Simulation summary

Q: What does r2SCAN+D4 give for Bi$_{2}$CaO$_{2}$S$_{2}$ (Cm) (remark: doubtful: it includes the strain energy of another functional's geometry)?
A: The ΔE$_{mix}$ vs. C2/m CaBi$_{2}$O$_{4}$ and C2/m CaBi$_{2}$S$_{4}$ is 131.5 meV/atom.